Computed values

formula, theory, remark, result
the gas-phase dissociation HfCp2H2 → HfCp2H + H, r²SCAN-D4//ωB97X-D3(BJ), not checked against measurements, ΔE_diss(0 K) 3.04 eV
Cl-atom loss on electron ionization of gaseous GeClBr3 (products: GeBr3⁺ + Cl + 2 e⁻), ωB97M-V//ωB97X-D3(BJ), not checked against measurements, thermodynamic threshold (T = 0 K) 11.77 eV